DFT results

With r2SCAN, we obtain for Pt9In2Sn (space group P4/mmm, #123) a reflectivity at 450 nm of 60 %, a reflectivity at 550 nm of 68 %, a reflectivity at 633 nm of 64 % and a reflectivity at 650 nm of 64 %.
Calculations on Ca3(PO4)2 (space group Amm2, #38) with HSE06 yield a calculated band gap of 6.40 eV.
Calculations on V2Ru3Si (space group Cmmm, #65) with r2SCAN yield a bulk modulus of 262 GPa.
With r2SCAN, we obtain for Na4NpO5 (space group I4/m, #87) a Np-projected spin moment magnitude from a calculation with spin-orbit coupling of 0.91 μ_B.
Calculations on ZrNb5C4 (space group C2/m, #12) with r2SCAN yield a mean imaginary part of the interband dielectric function from 800 to 2500 nm of 34.
With r2SCAN, we obtain for La3Mg2Pt3In (space group Amm2, #38) (remark: metallic, and in good metals electrons carry most of the heat) a B/G of 2.81, a compressional wave velocity of 3.63 km s⁻¹, a transverse speed of sound of 1.78 km s⁻¹, a Debye sound velocity vD of 2.00 km s⁻¹, a Debye temperature (ΘD) of 208 K and a minimal lattice thermal conductivity (k_min) of 0.49 W m-1 K-1.
Calculations on CeEuP2 (space group R-3m, #166) with r²SCAN+rVV10 yield a net magnetic moment μ of 1.75 μ_B/atom.
With r2SCAN, we obtain for Ta2Fe3Co (space group P6_3/mmc, #194) a shortest Fe–Fe bond length of 2.39 Å, a closest Fe–Co contact distance of 2.43 Å and a closest Ta–Fe contact distance of 2.77 Å.